DFT results

| formula | functional | remark | bond dissociation enthalpy, ΔH_298 [kJ/mol] |
|---|---|---|---|
| gas-phase reaction Se(OiPr)2 → Se(OiPr) + OiPr | r2SCAN-D4//PBE0-D3(BJ) | not checked against measurements | 229.8 |